Task: estimate the rev-vdW-DF2 result for the reaction MoH2Cp2* → MoH2(cyclo[CCHCHCHCH])(Cp)* + H* on Mo(110) precovered with 1.1 (Cp) per nm² (surface cell area 1.75 nm²).
Answer: C-H bond length in the transition state (breaking bond) 1.53 Å, TS imaginary mode frequency with a frozen slab (absolute value) 1122 cm-1, net QTAIM charge on the adsorbate in the transition state -1.69 e and ZPE difference between transition state and initial state -0.17 eV

Task: estimate the HSE06-D3(BJ)//r2SCAN+rVV10 result for the reaction [C6H4N3]* + MoO2Cl2 → Cl* + [C6H4N3]MoO2Cl at a full inhibitor layer of benzotriazole (bound by benzotriazole + OH* → C6H4N3* + H2O; 2.1 per nm²), less one molecule per cell, on a-SiO2 (4.1 OH/nm²) (1.45 nm² supercell) (remark: not checked against measurements; one patch of a glass that a learned potential made; the reference layer relaxed to a lower form; the slab has a lower form).
Answer: reaction energy before product desorption, relative to the separated reactants -0.38 eV

Q: What does HSE06-D3(BJ)//r2SCAN+rVV10 with a CCSD(T) cluster correction give for the etch step (*Si)3Si• + CF4(g) → (*Si)3SiF + CF3(g) (the dangling bond taking F from CF4) on (111) surface of silicon with every outermost atom terminated by a single hydrogen atom (1.15 nm² surface cell) (remark: not checked against measurements)?
A: The adsorption energy E_ads before reaction (negative = exothermic) is -0.11 eV, the net energy change from isolated reactants to isolated products is -0.22 eV, the final-state energy relative to the separated reactants (products still adsorbed) is -0.36 eV and the energy required to desorb the volatile reaction product is 0.14 eV.

Q: What does r2SCAN-D4//ωB97X-D3(BJ) give for the gas-phase ion-pair formation e⁻ + LaHEt2 → LaEt2⁺ + H⁻ + e⁻ (remark: not checked against measurements)?
A: The 0 K thermochemical limit for the reaction is 6.86 eV.

Q: What does ωB97M-V//ωB97X-D3(BJ) give for the gas-phase dissociation Sn(tBu)(NMe2)2⁻ → Sn(tBu)(NMe2)⁻ + NMe2 (remark: not checked against measurements)?
A: The fragmentation energy at 0 K is 2.60 eV.

Q: What does ωB97M-V//ωB97X-D3(BJ) give for the gas-phase dissociation TiCpF3⁺ → TiCpF2 + F⁺ (remark: not checked against measurements)?
A: The fragmentation energy at 0 K is 13.21 eV.

Q: What does rev-vdW-DF2//r2SCAN+rVV10 give for the reaction Al* + 3 F* + PMe3(g) → AlF3(PMe3)(g) at the added Al atom (originally bonded to 5 F) on α-AlF3(01-12) + 1 AlF3 (1.92 nm² surface cell) (remark: not checked against measurements)?
A: The overall reaction energy per atom removed is 1.35 eV.

Task: estimate the r2SCAN-D4/SMD//B3LYP-D4 result for the cleavage of the Ge–O bond by aqueous F⁻ in the GeF3-OGe(OH)3 cluster model of GeO2 (3 additional explicit water molecules, 1 M etchant, associative mechanism) (remark: this method missed its lab check).
Answer: Gibbs free energy of the reactant complex relative to the separated reactants at 25 °C 2.7 kJ mol⁻¹, ΔG(INT1, adduct) at 25 °C relative to separated reactants -76.3 kJ mol⁻¹, Gibbs energy of the Ge–O bond-forming transition state (TS2) at 25 °C measured from the reactants at infinite separation -66.5 kJ mol⁻¹, relative Gibbs energy of the adduct INT2 (25 °C, separated reactants as zero) -99.4 kJ mol⁻¹, ΔG‡ of TS3 (step with 3 H transfers) with respect to the separated reactants at 25 °C -74.2 kJ mol⁻¹ and Gibbs free energy of the third intermediate (adduct) relative to the separated reactants at 25 °C -84.2 kJ mol⁻¹

Task: estimate the r2SCAN + Boltzmann transport with a constant mean free path result for NiRhP (P4/nmm) (DFT-r2SCAN optimised crystal structure) (remark: not checked against measurements).
Answer: transverse ordinary magnetoresistance Δρ/ρ0 (three-axis mean, B × mean free path = 100 T·nm) 1.1 %, transverse ordinary magnetoresistance Δρ/ρ0 (three-axis mean, B × mean free path = 1000 T·nm) 39 %, longitudinal orbital MR (three-axis average, field × mean free path = 100 T nm) 1.1 % and longitudinal orbital MR (three-axis average, field × mean free path = 1000 T nm) 23 %

Q: What does r2SCAN with a full core hole give for an O atom (neighbours Zn at 1.94 Å (which has 4 O), Ga at 1.98 Å (5 O), Ga at 2.00 Å (5 O), In at 2.36 Å (6 O)) in amorphous multicomponent oxide with In, Ga and Zn cations in a mole ratio of 2:2:1 (defect-free, melt-quenched sample 4, broadened by 1 eV, energy scale aligned to the experimental peak of ZnO) (remark: such values missed their lab check; a learned potential made the glass)?
A: The oxygen K-edge XAS onset (0.25 Mb cross-section threshold) is 532.80 eV, the O K-edge XAS centroid (528–548 eV) is 538.43 eV and the oxygen K-shell absorption peak energy Ep (only peak) is 534.9 eV.

Task: estimate the r2SCAN+rVV10 result for N2O adsorbed on amorphous InGaZnO4 with 6.9 OH per nm² (coverage 0.86 per nm², intact) (remark: one small patch, and a learned potential made the glass; the surface is metastable, as it has a lower form).
Answer: sum of the net atomic Bader charges over the adsorbate -0.02 e and VL shift upon adsorption -0.14 eV

Q: What does r2SCAN meta-GGA give for Ir interstitial in a-Ti47N33O20 (geometry-optimized from the largest cavities, site average) (remark: this method missed its lab check; a learned potential made the glass; other atoms move most in some hops; single hops understate the barrier to diffusion)?
A: The lowest single-hop migration barrier is 1.66 eV and the solution energy at the saddle point of the lowest-barrier hop, relative to bulk Ir is 2.85 eV.

Task: estimate the r2SCAN meta-GGA result for Ta on In's site in wurtzite InN (P63mc).
Answer: tantalum Bader net charge at a total defect charge of +2 2.52 e

Q: What does r2SCAN+rVV10 on rescaled rev-vdW-DF2 geometries give for W in place of one Al atom 2.8 Å below the Al-terminated RuAl(100) surface (remark: the same calculation in rev-vdW-DF2 missed its lab check on pure metals)?
A: The substitutional formation energy E_form (W supplied by solid tungsten, Al removed to solid aluminum) is 0.61 eV and the E_seg (vs. equivalent site 5.8 Å deep, negative when this site is preferred) is 0.35 eV.

Q: What does ωB97M-V//ωB97X-D3(BJ) give for gaseous TaCl(NMe2)⁻ (triplet, anion of: chloro(dimethylamido)tantalum) (remark: the singlet is spin-contaminated, so the true gap is probably about twice this; a ground state's spin is unsure)?
A: The triplet-to-singlet electronic energy change is 0.32 eV.

Task: estimate the rev-vdW-DF2 result for the step in which adsorbed Ti(CH3)(NH2)Cl3 and adsorbed H react to give adsorbed Ti(NH2)Cl3 and adsorbed CH4 on N/Ti-terminated TiN(100).
Answer: Ti-C bond length in the transition state (breaking bond) 2.52 Å, carbon-hydrogen distance in the activated complex (bond being formed) 1.50 Å, TS imaginary mode frequency with a frozen slab (absolute value) 1387 cm-1, net QTAIM charge on the adsorbate in the transition state -0.74 e and ZPE difference between transition state and initial state 0.02 eV